Computed values

At the DFT-HSE06 level, TcMnF6 (Fm-3m, No. 225) (spins antiparallel between neighbouring (001) planes) shows a magnetic moment of 0.00 μB/atom. According to DFT (LDA), hexagonal Mn3Ge (P63/mmc) has a magnetic moment of 1.59 μB/atom. When Mn3Ge (D0_22, I4/mmm) is measured, the saturation moment per atom is 0.23 μB (298 K, composition Mn3.4Ge). At the DFT-r2SCAN level, hematophanite (Fe3Pb4O8Cl) (under 6 GPa pressure) shows a magnetic moment of 0.92 μB/atom. According to DFT (LDA), Ni4Pd3Pt (I4/mmm, No. 139) has a magnetic moment of 0.46 μB/atom. According to DFT-PBEsol, AuNi2Pd9 (P4/mmm, No. 123) (under 9 GPa pressure) has a magnetic moment of 0.26 μB/atom. According to DFT-PBEsol, NbMn2Ga (Fm-3m) has a magnetic moment of 0.50 μB/atom. At the DFT (LDA) level, NpSb2 (P4/nmm) (remark: not the ground state) shows a magnetic moment of 1.08 μB/atom. At the TM level, In2CuCoNi2 (P3m1, No. 156) (under biaxial strain of +1.5% in the (0001) plane) shows a magnetic moment of 0.21 μB/atom. At the DFT-r2SCAN level, BiOsCa2O6 (R-3, No. 148) shows a magnetic moment of 0.30 μB/atom. At the MS-B86bl level, tetragonal spinel V2ZnO4 shows a magnetic moment of 0.00 μB/atom. According to DFT-HSE06, GaFe2AgTe4 (C2, No. 5) has a magnetic moment of 1.00 μB/atom. At the DFT-r2SCAN level, chromium disilicide (CrSi2) (P4/mmm, No. 123) (remark: not the ground state) shows a magnetic moment of 0.61 μB/atom.